First-principles data

Task: estimate the r²SCAN+U result for TiCoTeO6 in No. 163.
Answer: highest phonon frequency 721 cm-1, mean phonon frequency 394 cm-1, Debye temperature of the mean phonon frequency 756 K, widest phonon gap 19 cm-1, zero point energy 73.3 meV/atom and isochoric specific heat at 298 K 0.495 J/(g K)